r²SCAN predicts that cubic Hf1 N4 Sc3 (Pm3̄m) has a r.m.s. velocity on the Fermi surface of 9.02 10⁵ m/s, a plasma frequency ω_p along a of 5.06 eV, a b-axis plasma frequency of 5.06 eV and a c-axis plasma energy ħω_p of 5.06 eV.
r²SCAN gives scheelite-type RbTcO₄ a formation enthalpy of -1.8 eV per atom.
Boltzmann equation in r2SCAN gives rhombohedral In1 La1 N2 (R3̄m) (temperature: 300) an average κ_L at 300 K (BTE, r2SCAN) of 4.03 W/mK, a smallest eigenvalue of the κ_L tensor at 300 K (r2SCAN-BTE) of 3.99 W/mK, an anisotropy factor κ_lat(max)/κ_lat(min) at T = 300 K from the BTE with the r2SCAN meta-GGA of 1.03, a mean phonon Γ/ω (r2SCAN, 300 K) of 5.6 % and a relative coherence contribution to the lattice thermal conductivity at 300 K (BTE, r2SCAN) of 7.15 %.
HSE gives Cs3BaBiZrTe3 (P21/c) a calculated minimum vertical gap between the valence and conduction bands of 2.11 eV.
phonons alone in r2SCAN, at 300 K gives orthorhombic Ba6 Ga1 Zn2 (Fmmm) an electron MFP at 300 K (r²SCAN, incl. SOC correction if any) of 5.1 nm and an intrinsic (phonon-limited) resistivity ρ_e-ph at T = 300 K (r²SCAN plus SOC correction, if any) of 53.61 μΩ-cm.
r²SCAN gives Sn3W2O9 (P21/c) an incompressibility of 14 GPa.
r²SCAN predicts that orthorhombic ordered MgSe₀.₅S₀.₅ (Pna2₁) has a crystal density of 2.71 g cm⁻³, a decomposition energy ΔE_d (compound minus competing phases) of 14 meV/atom and a cohesive energy of 3.79 eV per atom.
r2SCAN+rVV10 predicts that NaGaTe3 (Pnma) has a mean atomic volume of 32 Å³/atom.
r²SCAN predicts that cubic Al1 Pd1 Si1 (F4̄3m) has a second-highest principal plasma energy divided by the highest of 1, a planar-surface α_s of 33 %, a visible light transmittance of a film 10 nm thick of 67 %, a plasmonic figure of merit −ε′/ε″ at 800 nm of 5.59, a reflectance R at λ = 800 nm of 92 % and a polarization contrast in reflectance at 800 nm of 0 points.
r2SCAN+U predicts that the (101̄2) surface plane of hexagonal Ba1 S3 Zr1 (P6₃/mmc) (remark: perhaps lowered by a distortion) has a γ_surf of 0.6 J/m2.
r²SCAN predicts that rhombohedral N4 Sr1 Ti3 (R3̄m) has a mean atomic volume of 11 Å³/atom.
r²SCAN gives orthorhombic Be2 Ga2 O7 Sn1 (Cmc2₁) an incompressibility of 174 GPa.
r²SCAN predicts that the (213̄1) surface plane of rhombohedral Hf1 O6 Ta3 (R3̄) has a γ_surf of 1.4 J/m2.
r²SCAN gives the (103) surface plane of orthorhombic Hf1 N3 Sc1 Ti1 (Imm2) a γ_surf of 1.5 J/m2.
harmonic phonons in HSE06+D3 (as a correction to r2SCAN+rVV10's) predicts that Pb2ThZrO6 (P4bm) (element: Zr) (remark: relaxed again to a c axis 8% shorter than its try's) has a lowest zone-center optical phonon frequency (HSE06, imaginary shown as negative) of -58 cm⁻¹, a HSE06 highest zone-center phonon frequency without the non-analytical correction of 680 cm⁻¹, a phonon ω_min over cell-doubling q (HSE06, < 0 if imaginary) of -57 cm⁻¹, a wavenumber of the largest imaginary mode at the HSE06 level (written as negative, 0 if absent) of -58 cm⁻¹ and an upper limit of the phonon spectrum calculated with HSE06 of 730 cm⁻¹.
r²SCAN predicts that hexagonal B6 S1 Zr4 (P6̄m2) has a shear modulus G of 196 GPa and a Young's modulus (Y) of 454 GPa.
r2SCAN+rVV10 gives cubic Ba3 F12 Rh2 (Pn3̄m) a magnetic moment per atom of 0.0 Bohr magnetons per atom.
r2SCAN+rVV10, with independent particles gives monoclinic Ga2 O1 Sr8 (C2/m) a k_film(248 nm) of 1.14 and a thin-film refractive index (n) at λ = 248 nm of 1.27.
r2SCAN+rVV10 gives the (150) surface plane of orthorhombic Ba3 Bi2 O1 (Cmcm) a WF of 3.0 eV.
r²SCAN predicts that Pb3MoO6 (P-1) has an incompressibility of 33 GPa.
GGA-PBEsol predicts that HfSnO4 (Cmmm) has a formation enthalpy of -2.6 eV per atom.
G0W0@r2SCAN predicts that AuSb2 (Pa-3) (start: r²SCAN) has a G0W0 electron lifetime at 2 eV of 8.0 fs, an electron inelastic mean free path λ at 2 eV in the G0W0 approximation of 3.9 nm, a τ_h at 2 eV (G₀W₀) of 8.3 fs, a hole IMFP at 2 eV (G0W0) of 5.0 nm and an electron inelastic mean free path λ at 5 eV in the G0W0 approximation of 1.4 nm.
r²SCAN predicts that tetragonal Ge2 Tc2 Y1 (I4/mmm) has a formation enthalpy of -0.5 eV per atom.
r²SCAN predicts that NdCuSb2 (P4/nmm) has a formation enthalpy of -0.8 eV per atom.